Compound; Symmetry; System; Functional; Remark; Result
In3AlAs4; P-43m; interstitial Pd, an ordered alloy; r²SCAN+rVV10 with HSE06 band edges; a lower state may be missing; "zero-phonon line (ZPL) for electron capture at q = +1 0.84 eV; relaxation energy for electron capture in charge state +1 0.14 eV; average vibrational quantum for electron capture by a centre of charge +1 24 meV; classical activation energy for non-radiative electron capture by a centre of charge +1 0.90 eV; PL band width W(300 K) for electron capture by the +1 state 0.21 eV"
MgZnO2; Pmc21; Cu on Zn's site, an ordered alloy; r²SCAN with HSE06 band edges; this method missed its lab check on levels; "zero-phonon line (ZPL) for electron capture at q = +1 2.66 eV; relaxation energy for electron capture in charge state +1 0.65 eV; average vibrational quantum for electron capture by a centre of charge +1 68 meV; Huang–Rhys factor (lower bound) for electron capture in the +1 charge state 9.5; classical activation energy for non-radiative electron capture by a centre of charge +1 1.57 eV; PL band width W(300 K) for electron capture by the +1 state 0.53 eV"
zircon-type hafnium silicate; -; Asᵢ; r²SCAN with HSE06 band edges; "a lower state may be missing; an unsure finite-size correction"; "ZPL (h⁺ capture at q = +2) 3.97 eV; relaxation energy E_rel (hole capture, initial charge +2) 2.52 eV; luminescence band width at 300 K for capture of a hole by the defect with charge +2 0.93 eV"
tetragonal perovskite barium titanate; -; Pdᵢ; HSE06 hybrid DFT; "the perfect host is probably unstable at 0 K; a lower state may be missing; this method missed its lab check on levels"; "ZPL (h⁺ capture at q = +1) 2.93 eV; relaxation energy E_rel (hole capture, initial charge +1) 1.30 eV; average phonon energy for hole capture in charge state +1 64 meV; lower bound on the Huang–Rhys factor S for hole capture in charge state +1 20.4; classical energy barrier for hole capture by multiphonon emission at charge +1 0.51 eV; emission maximum assuming radiative hole capture by a center of charge +1 1.63 eV"
zircon-type ZrSiO₄; -; Coᵢ; HSE06 hybrid DFT; "a lower state may be missing; this method missed its lab check on levels"; "zero-phonon line (ZPL) for electron capture at q = +2 3.33 eV; relaxation energy for electron capture in charge state +2 1.02 eV; average vibrational quantum for electron capture by a centre of charge +2 72 meV; Huang–Rhys factor (lower bound) for electron capture in the +2 charge state 14.2; classical activation energy for non-radiative electron capture by a centre of charge +2 1.30 eV; luminescence peak if a centre of charge +2 captures an electron radiatively 2.31 eV"
ordered Mg₀.₂₅Zn₀.₇₅Se; No. 215; Sc_Mg, an ordered alloy; r²SCAN with HSE06 band edges + a polaron self-interaction correction; this method missed its lab check on levels; "ZPL (h⁺ capture at q = 0) 2.42 eV; relaxation energy E_rel (hole capture, initial charge 0) 0.28 eV; average phonon energy for hole capture in charge state 0 24 meV; lower bound on the Huang–Rhys factor S for hole capture in charge state 0 11.5; classical energy barrier for hole capture by multiphonon emission at charge 0 4.09 eV; luminescence band width at 300 K for capture of a hole by the defect with charge 0 0.29 eV"
ordered Hf₀.₅Zr₀.₅O₂; No. 65; Ag_Zr; DD-RSH-CAM; -; "zero-phonon line (ZPL) for electron capture at q = -2 3.35 eV; relaxation energy for electron capture in charge state -2 1.09 eV; average vibrational quantum for electron capture by a centre of charge -2 75 meV; Huang–Rhys factor (lower bound) for electron capture in the -2 charge state 14.5; classical activation energy for non-radiative electron capture by a centre of charge -2 1.16 eV; luminescence peak if a centre of charge -2 captures an electron radiatively 2.25 eV"
ordered In₀.₂₅Al₀.₇₅As; No. 215; Al-site vanadium, an ordered alloy; r²SCAN with HSE06 band edges; this method missed its lab check on levels; "ZPL (h⁺ capture at q = -1) 1.62 eV; relaxation energy E_rel (hole capture, initial charge -1) 0.15 eV; average phonon energy for hole capture in charge state -1 27 meV; lower bound on the Huang–Rhys factor S for hole capture in charge state -1 5.4; classical energy barrier for hole capture by multiphonon emission at charge -1 3.68 eV; luminescence band width at 300 K for capture of a hole by the defect with charge -1 0.21 eV"
rhombohedral LaAlO3; R-3c; Ag on Al's site; DD-RSH-CAM; -; "zero-phonon line (ZPL) for electron capture at q = 0 3.60 eV; relaxation energy for electron capture in charge state 0 1.19 eV; average vibrational quantum for electron capture by a centre of charge 0 82 meV; Huang–Rhys factor (lower bound) for electron capture in the 0 charge state 14.5; classical activation energy for non-radiative electron capture by a centre of charge 0 1.23 eV; luminescence peak if a centre of charge 0 captures an electron radiatively 2.41 eV"
tungsten trioxide; No. 14; Rh_W; r²SCAN with HSE06 band edges; -; "zero-phonon line (ZPL) for electron capture at q = 0 1.81 eV; relaxation energy for electron capture in charge state 0 0.68 eV; average vibrational quantum for electron capture by a centre of charge 0 78 meV; Huang–Rhys factor (lower bound) for electron capture in the 0 charge state 8.7; classical activation energy for non-radiative electron capture by a centre of charge 0 0.47 eV; PL band width W(300 K) for electron capture by the 0 state 0.57 eV"
aluminum antimonide; No. 216; Nb_Al; r²SCAN+rVV10 with HSE06 band edges; -; "ZPL (h⁺ capture at q = -1) 1.42 eV; relaxation energy E_rel (hole capture, initial charge -1) 0.68 eV; luminescence band width at 300 K for capture of a hole by the defect with charge -1 0.44 eV"
Al₃YN₄; No. 8; K_Y, an ordered alloy; HSE06 hybrid DFT; -; "zero-phonon line (ZPL) for electron capture at q = -1 1.89 eV; relaxation energy for electron capture in charge state -1 0.84 eV; average vibrational quantum for electron capture by a centre of charge -1 65 meV; Huang–Rhys factor (lower bound) for electron capture in the -1 charge state 12.8; classical activation energy for non-radiative electron capture by a centre of charge -1 0.34 eV; luminescence peak if a centre of charge -1 captures an electron radiatively 1.06 eV"
2H-molybdenum diselenide; -; Co_Mo; HSE06 hybrid DFT; this method missed its lab check on levels; "ZPL (h⁺ capture at q = -2) 0.95 eV; relaxation energy E_rel (hole capture, initial charge -2) 0.13 eV; average phonon energy for hole capture in charge state -2 22 meV; lower bound on the Huang–Rhys factor S for hole capture in charge state -2 6.1; classical energy barrier for hole capture by multiphonon emission at charge -2 1.25 eV; emission maximum assuming radiative hole capture by a center of charge -2 0.82 eV"
orthorhombic tantalum(V) nitride; -; Rh_Ta, on the 8f site with 6 N neighbours at a mean 2.09 Å; r²SCAN with HSE06 band edges; -; "ZPL (h⁺ capture at q = -2) 1.21 eV; relaxation energy E_rel (hole capture, initial charge -2) 0.36 eV; average phonon energy for hole capture in charge state -2 71 meV; lower bound on the Huang–Rhys factor S for hole capture in charge state -2 5.0; classical energy barrier for hole capture by multiphonon emission at charge -2 0.50 eV; luminescence band width at 300 K for capture of a hole by the defect with charge -2 0.40 eV"
Mg3CdTe4; P-43m; Sn on Mg's site, an ordered alloy; DD-RSH-CAM; -; "zero-phonon line (ZPL) for electron capture at q = +1 1.73 eV; relaxation energy for electron capture in charge state +1 0.38 eV; average vibrational quantum for electron capture by a centre of charge +1 19 meV; Huang–Rhys factor (lower bound) for electron capture in the +1 charge state 19.4; classical activation energy for non-radiative electron capture by a centre of charge +1 1.22 eV; luminescence peak if a centre of charge +1 captures an electron radiatively 1.36 eV"
wurtzite InN; P63mc; Cd on In's site; HSE06 hybrid DFT; "an unsure finite-size correction; not converged with the cell's size; this method missed its lab check on levels"; "zero-phonon line (ZPL) for electron capture at q = 0 0.29 eV; relaxation energy for electron capture in charge state 0 0.23 eV; average vibrational quantum for electron capture by a centre of charge 0 46 meV; Huang–Rhys factor (lower bound) for electron capture in the 0 charge state 5.0; classical activation energy for non-radiative electron capture by a centre of charge 0 0.00 eV"
zinc blende ZnS; No. 216; Moᵢ; r²SCAN with HSE06 band edges; a lower state may be missing; "zero-phonon line (ZPL) for electron capture at q = +2 1.74 eV; relaxation energy for electron capture in charge state +2 0.30 eV; average vibrational quantum for electron capture by a centre of charge +2 28 meV; Huang–Rhys factor (lower bound) for electron capture in the +2 charge state 10.6; classical activation energy for non-radiative electron capture by a centre of charge +2 1.73 eV; PL band width W(300 K) for electron capture by the +2 state 0.31 eV"
ordered ZnSe₀.₂₅S₀.₇₅; No. 215; Moᵢ, an ordered alloy; HSE06 hybrid DFT; "a lower state may be missing; this method missed its lab check on levels"; "ZPL (h⁺ capture at q = +1) 1.63 eV; relaxation energy E_rel (hole capture, initial charge +1) 0.30 eV; average phonon energy for hole capture in charge state +1 28 meV; lower bound on the Huang–Rhys factor S for hole capture in charge state +1 10.7; classical energy barrier for hole capture by multiphonon emission at charge +1 1.48 eV; emission maximum assuming radiative hole capture by a center of charge +1 1.33 eV"
zinc blende silicon carbide; -; Auᵢ; DD-RSH-CAM; "a lower state may be missing; the guest may have taken a host atom's site; this method missed its lab check on levels"; "zero-phonon line (ZPL) for electron capture at q = +2 1.67 eV; relaxation energy for electron capture in charge state +2 0.29 eV; average vibrational quantum for electron capture by a centre of charge +2 79 meV; Huang–Rhys factor (lower bound) for electron capture in the +2 charge state 3.7; classical activation energy for non-radiative electron capture by a centre of charge +2 1.62 eV; luminescence peak if a centre of charge +2 captures an electron radiatively 1.38 eV"
ordered Ga₀.₈₇₅Al₀.₁₂₅As; No. 216; Ni_Al, an ordered alloy; HSE06 hybrid DFT; this method missed its lab check on levels; zero-phonon line (ZPL) for electron capture at q = 0 1.23 eV
ferroelectric lithium niobate; -; Re_Nb; HSE06 hybrid DFT; -; "ZPL (h⁺ capture at q = +1) 3.00 eV; relaxation energy E_rel (hole capture, initial charge +1) 1.08 eV; average phonon energy for hole capture in charge state +1 88 meV; lower bound on the Huang–Rhys factor S for hole capture in charge state +1 12.2; classical energy barrier for hole capture by multiphonon emission at charge +1 0.86 eV; emission maximum assuming radiative hole capture by a center of charge +1 1.92 eV"
corundum-type gallium oxide; -; Se_O; r²SCAN with HSE06 band edges; -; "zero-phonon line (ZPL) for electron capture at q = +1 2.78 eV; relaxation energy for electron capture in charge state +1 0.99 eV; average vibrational quantum for electron capture by a centre of charge +1 57 meV; Huang–Rhys factor (lower bound) for electron capture in the +1 charge state 17.3; classical activation energy for non-radiative electron capture by a centre of charge +1 0.80 eV; PL band width W(300 K) for electron capture by the +1 state 0.63 eV"
cubic gallium antimonide; -; Ga-site vanadium; DD-RSH-CAM; "an unsure finite-size correction; this method missed its lab check on levels"; zero-phonon line (ZPL) for electron capture at q = 0 0.55 eV
ordered Mg₀.₁₂₅Zn₀.₈₇₅Se; No. 216; Moᵢ, an ordered alloy; DD-RSH-CAM; "a lower state may be missing; this method missed its lab check on levels"; "ZPL (h⁺ capture at q = +1) 1.82 eV; relaxation energy E_rel (hole capture, initial charge +1) 0.29 eV; average phonon energy for hole capture in charge state +1 26 meV; lower bound on the Huang–Rhys factor S for hole capture in charge state +1 10.9; classical energy barrier for hole capture by multiphonon emission at charge +1 2.07 eV; emission maximum assuming radiative hole capture by a center of charge +1 1.54 eV"